Calculated properties

We ran optB88-vdW//rev-vdW-DF2 on Ir(211) with adsorbed C2H6 (remark: the same calculation in rev-vdW-DF2 missed its lab check on binding energies) and found that its adsorption Gibbs free energy ΔG_ads(T, p) at T = 200 °C and p = 10 Pa, harmonic approximation is 0.60 eV, its adsorption Gibbs free energy ΔG_ads(T, p) at T = 300 °C and p = 10 Pa, harmonic approximation is 0.81 eV and its adsorption Gibbs free energy ΔG_ads(T, p) at T = 400 °C and p = 10 Pa, harmonic approximation is 1.01 eV.

When HN(CH3)2 adsorbed on C54-TiSi2(111) with Si termination is calculated with r2SCAN+rVV10//rev-vdW-DF2 (remark: the same calculation in rev-vdW-DF2 missed its lab check on binding energies), the adsorption Gibbs free energy ΔG_ads(T, p) at T = 200 °C and p = 10 Pa, harmonic approximation is 0.25 eV, the adsorption Gibbs free energy ΔG_ads(T, p) at T = 300 °C and p = 10 Pa, harmonic approximation is 0.49 eV and the adsorption Gibbs free energy ΔG_ads(T, p) at T = 400 °C and p = 10 Pa, harmonic approximation is 0.74 eV.

When CH3NC(CH3)NCH2 adsorbed on Al/Co-terminated CoAl(110) is calculated with optB88-vdW//rev-vdW-DF2 (remark: the same calculation in rev-vdW-DF2 missed its lab check on binding energies), the adsorption Gibbs free energy ΔG_ads(T, p) at T = 200 °C and p = 10 Pa, harmonic approximation is -1.34 eV, the adsorption Gibbs free energy ΔG_ads(T, p) at T = 300 °C and p = 10 Pa, harmonic approximation is -1.01 eV and the adsorption Gibbs free energy ΔG_ads(T, p) at T = 400 °C and p = 10 Pa, harmonic approximation is -0.68 eV.

We ran rev-vdW-DF2 on Mo(111) with adsorbed CH3Br (remark: this method missed its lab check on binding energies) and found that its adsorption Gibbs free energy ΔG_ads(T, p) at T = 200 °C and p = 10 Pa, harmonic approximation is 0.32 eV, its adsorption Gibbs free energy ΔG_ads(T, p) at T = 300 °C and p = 10 Pa, harmonic approximation is 0.53 eV and its adsorption Gibbs free energy ΔG_ads(T, p) at T = 400 °C and p = 10 Pa, harmonic approximation is 0.74 eV.

We ran optB88-vdW//rev-vdW-DF2 on CHF3 adsorbed on Rh(111) (remark: the same calculation in rev-vdW-DF2 missed its lab check on binding energies) and found that its adsorption Gibbs free energy ΔG_ads(T, p) at T = 200 °C and p = 10 Pa, harmonic approximation is 0.81 eV, its adsorption Gibbs free energy ΔG_ads(T, p) at T = 300 °C and p = 10 Pa, harmonic approximation is 1.01 eV and its adsorption Gibbs free energy ΔG_ads(T, p) at T = 400 °C and p = 10 Pa, harmonic approximation is 1.21 eV.

We ran RPBE//rev-vdW-DF2 on Al(CH3CH(CH2)CH3)F2 adsorbed at the (110) face of Al3Ta with Al termination (remark: the same calculation in rev-vdW-DF2 missed its lab check on binding energies) and found that its adsorption Gibbs free energy ΔG_ads(T, p) at T = 200 °C and p = 10 Pa, harmonic approximation is 0.11 eV, its adsorption Gibbs free energy ΔG_ads(T, p) at T = 300 °C and p = 10 Pa, harmonic approximation is 0.40 eV and its adsorption Gibbs free energy ΔG_ads(T, p) at T = 400 °C and p = 10 Pa, harmonic approximation is 0.68 eV.

When CH3NH2* on Si-terminated TiSi(210) (cell axes b < c < a) is calculated with optB88-vdW//rev-vdW-DF2 (remark: the same calculation in rev-vdW-DF2 missed its lab check on binding energies), the adsorption Gibbs free energy ΔG_ads(T, p) at T = 200 °C and p = 10 Pa, harmonic approximation is -0.16 eV, the adsorption Gibbs free energy ΔG_ads(T, p) at T = 300 °C and p = 10 Pa, harmonic approximation is 0.08 eV and the adsorption Gibbs free energy ΔG_ads(T, p) at T = 400 °C and p = 10 Pa, harmonic approximation is 0.32 eV.

When Ru(tmm)(CO)3 adsorbed on Ru(10-15) (tmm: trimethylenemethane) is calculated with RPBE//rev-vdW-DF2 (remark: the same calculation in rev-vdW-DF2 missed its lab check on binding energies), the adsorption Gibbs free energy ΔG_ads(T, p) at T = 200 °C and p = 10 Pa, harmonic approximation is -0.85 eV, the adsorption Gibbs free energy ΔG_ads(T, p) at T = 300 °C and p = 10 Pa, harmonic approximation is -0.55 eV and the adsorption Gibbs free energy ΔG_ads(T, p) at T = 400 °C and p = 10 Pa, harmonic approximation is -0.26 eV.

When Ni(iPr-amd)2 adsorbed on Si-terminated NiSi2(111) (iPr-amd: N,N'-diisopropylacetamidinate) is calculated with r2SCAN+rVV10//rev-vdW-DF2 (remark: the same calculation in rev-vdW-DF2 missed its lab check on binding energies), the adsorption Gibbs free energy ΔG_ads(T, p) at T = 200 °C and p = 10 Pa, harmonic approximation is -1.58 eV, the adsorption Gibbs free energy ΔG_ads(T, p) at T = 300 °C and p = 10 Pa, harmonic approximation is -1.22 eV and the adsorption Gibbs free energy ΔG_ads(T, p) at T = 400 °C and p = 10 Pa, harmonic approximation is -0.86 eV.

We ran r2SCAN+rVV10//rev-vdW-DF2 on CH3CH2CH3* on Si-terminated t-MoSi2(112) (remark: the same calculation in rev-vdW-DF2 missed its lab check on binding energies) and found that its adsorption Gibbs free energy ΔG_ads(T, p) at T = 200 °C and p = 10 Pa, harmonic approximation is 0.75 eV, its adsorption Gibbs free energy ΔG_ads(T, p) at T = 300 °C and p = 10 Pa, harmonic approximation is 0.96 eV and its adsorption Gibbs free energy ΔG_ads(T, p) at T = 400 °C and p = 10 Pa, harmonic approximation is 1.16 eV.

When dmbd adsorbed on Ru/Si-terminated CsCl-type RuSi(110) (dmbd: 2,3-dimethylbutadiene) is calculated with r2SCAN+rVV10//rev-vdW-DF2 (remark: the same calculation in rev-vdW-DF2 missed its lab check on binding energies), the adsorption Gibbs free energy ΔG_ads(T, p) at T = 200 °C and p = 10 Pa, harmonic approximation is -0.17 eV, the adsorption Gibbs free energy ΔG_ads(T, p) at T = 300 °C and p = 10 Pa, harmonic approximation is 0.12 eV and the adsorption Gibbs free energy ΔG_ads(T, p) at T = 400 °C and p = 10 Pa, harmonic approximation is 0.42 eV.

When RhF5/RhSi(011) (MnP-type, Si-terminated, axes b < a < c) is calculated with r2SCAN+rVV10//rev-vdW-DF2 (remark: the same calculation in rev-vdW-DF2 missed its lab check on binding energies), the adsorption Gibbs free energy ΔG_ads(T, p) at T = 200 °C and p = 10 Pa, harmonic approximation is -5.98 eV, the adsorption Gibbs free energy ΔG_ads(T, p) at T = 300 °C and p = 10 Pa, harmonic approximation is -5.70 eV and the adsorption Gibbs free energy ΔG_ads(T, p) at T = 400 °C and p = 10 Pa, harmonic approximation is -5.41 eV.